First-principles data

| compound | space group | case | method | result |
|---|---|---|---|---|
| LaZr3Si4 | Pm | (001) biaxial strain, ε = -2.25% | DFT-r2SCAN | first-shell Si bond distance (max.) 3.239 Å; lattice strain perpendicular to the (001) planes 2.257 % |
| Lu2MnGeTe5 | P3m1 | fixed Sc2MnGeTe5 cell | DFT-PBEsol | maximum atom-resolved spin moment 4.444 μ_B |